Computed values

1. Zr3Co2Cu3(10-10) surface in #189, slab thickness = 11.3 Å: GGA-PBEsol surface energy per unit area 2.31 J/m²
2. La8AgCu2 in #12: N12 (remark: doubtful: it includes the strain energy of another functional's geometry) ΔEf -0.06 eV per atom